Computed values

Q: What does r2SCAN+rVV10 give for the NaErS2(0001) (R-3m)/Ag2BaS2(10-11) (P-3m1) interface, lattice match 2?
A: The work of separation is 0.532 J/m², the shortest distance across is 2.56 Å and the interface dipole is -1.72 eV.

Task: estimate the r2SCAN+rVV10 result for the AuSn(10-10) (P63/mmc)/BaMg2P2(10-11) (P-3m1) interface (remark: this method failed a lab check: work of separation).
Answer: work of separation 0.751 J/m²

Q: What does r2SCAN+rVV10 give for the Cu2GeTe3(010) (Imm2)/La2O3(0001) (P-3m1) interface (remark: this method failed a lab check: work of separation)?
A: The work of separation is 0.491 J/m².

Task: estimate the r2SCAN+rVV10 result for the Cu(111) (Fm-3m)/TiRe(100) (Pm-3m) interface, lattice match 3.
Answer: work of separation 4.15 J/m², shortest distance across 2.53 Å and contact potential 0.269 eV